{"formula": "KMgCrTe3", "sg": "P2_1/m, No. 11", "xc": "r²SCAN+rVV10", "quadrupole coupling size (Mg) [MHz]": 4.40, "highest NQR line (Mg) [MHz]": 1.29, "field gradient Vzz (Cr) [×10²¹ V/m²]": 2.23, "field gradient's asymmetry (Cr)": 0.19, "quadrupole coupling size (Cr) [MHz]": 8.08, "highest NQR line (Cr) [MHz]": 4.06}
{"formula": "GeS", "sg": "Fddd", "xc": "r2SCAN", "quadrupole coupling size (S) [MHz]": 1.84, "highest NQR line (S) [MHz]": 1.06}
{"formula": "CrNiSb2", "sg": "P-3m1, No. 164", "xc": "r2SCAN", "quadrupole coupling size (Ni) [MHz]": 5.39, "highest NQR line (Ni) [MHz]": 2.70, "field gradient Vzz (Sb) [×10²¹ V/m²]": 8.55, "field gradient's asymmetry (Sb)": 0.00, "quadrupole coupling size (Sb) [MHz]": 112, "highest NQR line (Sb) [MHz]": 33.7}
{"formula": "Ca2Ir2Sb", "sg": "C2/c", "xc": "r2SCAN", "quadrupole coupling size (Sb) [MHz]": 117, "highest NQR line (Sb) [MHz]": 32.0}
{"formula": "CaCu4As2", "sg": "P4_2/mnm, No. 136", "xc": "r2SCAN", "quadrupole coupling size (Cu) [MHz]": 5.56, "highest NQR line (Cu) [MHz]": 2.78, "field gradient Vzz (As) [×10²¹ V/m²]": -14.0, "field gradient's asymmetry (As)": 0.58, "quadrupole coupling size (As) [MHz]": 105, "highest NQR line (As) [MHz]": 55.6}
{"formula": "K4CuAuSb2", "sg": "C2/m, No. 12", "xc": "r²SCAN+rVV10", "quadrupole coupling size (Cu) [MHz]": 41.4, "highest NQR line (Cu) [MHz]": 20.7, "field gradient Vzz (Sb) [×10²¹ V/m²]": 13.0, "field gradient's asymmetry (Sb)": 0.24, "quadrupole coupling size (Sb) [MHz]": 171, "highest NQR line (Sb) [MHz]": 50.7}
{"formula": "ScTi2PtN", "sg": "I4/mcm, No. 140", "xc": "r2SCAN", "quadrupole coupling size (Ti) [MHz]": 33.8, "highest NQR line (Ti) [MHz]": 6.59, "field gradient Vzz (N) [×10²¹ V/m²]": 0.11, "field gradient's asymmetry (N)": 0.00, "quadrupole coupling size (N) [MHz]": 0.057, "highest NQR line (N) [MHz]": 0.042}
{"formula": "SrCoAs2O7", "sg": "P2_1/c, No. 14", "xc": "r²SCAN+U", "quadrupole coupling size (Co) [MHz]": 85.7, "highest NQR line (Co) [MHz]": 16.9}